- Mn$_{2}$CoNi$_{3}$Au$_{2}$N (space group Fmm2): optB88-vdW (remark: doubtful: it includes the strain energy of another functional's geometry) energy of mixing from Mn2Ni4Au2N and Mn2Co4Au2N in the I4/mmm structure 4.838 meV/atom